Simulation summary

[r2SCAN+rVV10] RuAl (110) (Pm-3m)/KI (100) (Fm-3m) interface (remark: this method failed a lab check: work of separation): work of separation = 0.561 J/m²
[r2SCAN+rVV10] Mn5Ge3 (0001) (P63/mcm)/ZrS2 (0001) (P-3m1) interface (remark: this method failed a lab check: work of separation): work of separation = 1.13 J/m²
[r2SCAN+rVV10] PbTe (100) (Fm-3m)/SnTe (100) (Fm-3m) interface: work of separation = 0.689 J/m², shortest distance across = 3.18 Å, interface dipole = -0.143 eV
[r2SCAN+rVV10] MgF2 (100) (P42/mnm)/InPS4 (100) (I-4) interface, coincidence cell 2: work of separation = 0.299 J/m², shortest distance across = 2.26 Å, interface dipole = 0.297 eV
[r2SCAN+rVV10] TaGe2 (10-10) (P6222)/CaO (100) (Fm-3m) interface (remark: this method failed a lab check: work of separation): work of separation = 1.47 J/m²
[r2SCAN+rVV10] Cu2GeSe3 (010) (Cc)/PbTe (110) (Fm-3m) interface: work of separation = 0.448 J/m², shortest distance across = 2.69 Å, interface dipole = 0.727 eV
[r2SCAN+rVV10] CuI (110) (F-43m)/As2Te3 (201) (C2/m) interface: work of separation = 0.230 J/m², shortest distance across = 2.56 Å, interface dipole = 0.410 eV
[r2SCAN+rVV10] BaAl2Te4 (100) (P4/nbm)/Ca4P2O (001) (I4/mmm) interface: work of separation = 0.290 J/m², shortest distance across = 3.12 Å, interface dipole = 0.351 eV
[r2SCAN+rVV10] P6/mmm HfB2(10-11) on Fm-3m HfN(100): work of separation = 2.61 J/m², shortest distance across = 2.32 Å, contact potential = 2.24 eV
[r2SCAN+rVV10] Mo (100) (Im-3m)/TiB2 (10-12) (P6/mmm) interface, coincidence cell 2: work of separation = 5.61 J/m², shortest distance across = 2.33 Å, contact potential = 0.530 eV
[r2SCAN+rVV10] KCl (100) (Fm-3m)/Cs2HgO2 (001) (I4/mmm) interface: work of separation = 0.306 J/m², shortest distance across = 3.14 Å, interface dipole = 1.83 eV
[r2SCAN+rVV10] P63mc CdS(10-10) on I-42d MgSiAs2(110): work of separation = 0.671 J/m², shortest distance across = 2.29 Å, interface dipole = 0.348 eV